Task: estimate the PET-OMat-S (machine-learned potential) result for the (001) V3B3C surface (space group Cmcm, no. 63) (5.9-Å-thick slab).
Answer: surface energy 3.35 J/m2

Task: estimate the EV93 result for a neutral Ga vacancy (13-fold site) in BaRhPd2Ga4 (space group R-3m) (32-atom cell).
Answer: density of states within about 0.4 eV of the Fermi level 0.446 states/eV per atom

Q: What does DFT-HSE06 give for a (11-20) slab of Mg2YAs2 (~11 Å thick, indexed on the ordered crystal's axes, outermost Mg replaced by Cd)?
A: The work function is 3.97 eV.

Task: estimate the DFT-r2SCAN result for the (100) Ti2TaGe2 surface (space group P4/mbm, no. 127) (13.5-Å-thick slab).
Answer: work function 4.22 eV

Q: What does DFT-r2SCAN give for Cu on the Co site (Cu_Co) in NbRhCo4 (space group F-43m, no. 216) (1 of 16 replaced)?
A: The density of states within about 0.4 eV of the Fermi level is 0.944 states/eV per atom, the spin polarisation near the Fermi level is -56.00 %, the net spin moment of the cell is 26.39 μB and the largest spin moment on one atom is 1.903 μB.

Q: What does DFT-r2SCAN give for the (100) surface of Ag8Cu (space group P-1) (9.4 Å film)?
A: The surface energy is 1.11 J/m2.

Task: estimate the HSE06+D3(BJ) result for a 2D sheet of Ta2Te3 (space group C2/m, no. 12) (1L) (remark: doubtful: it includes the strain energy of another functional's geometry).
Answer: formation energy -0.24 eV/atom

Q: What does DFT-HSE06 give for TiRh2Sn (space group Immm)?
A: The density of states within about 0.4 eV of the Fermi level is 0.239 states/eV per atom.

Task: estimate the DFT-r2SCAN result for the (11-20) ordered Hf0.5Zr0.5As0.5P0.5 surface (space group P-6m2, no. 187) (3.7-Å-thick slab).
Answer: surface energy 1.32 J/m2

Task: estimate the DFT-HSE06 result for MgCu2SiS2TeSe (space group Cm).
Answer: shear modulus (Hill average) 26.25 GPa, Young's modulus (Hill average) 68.16 GPa, energy of mixing from MgCu2SiS2Se2 and MgCu2SiS2Te2 in the Fmm2 structure 3.053 meV/atom, Poisson's ratio (Hill average) 0.298, longitudinal speed of sound in a polycrystal 4.605 km/s and transverse speed of sound in a polycrystal 2.470 km/s

Q: What does DFT-PBEsol give for SrCa2Pd2 (space group P4/mbm)?
A: The lowest optical phonon at the zone centre (negative if imaginary) is 58.80 cm⁻¹.

Q: What does SevenNet-l3i5 (machine-learned potential) give for a neutral native Al interstitial (Al_i) in In2AlP3 (space group C222, no. 21) (24-atom host supercell, chemical potentials taken from the elemental phases)?
A: The formation energy is 2.11 eV.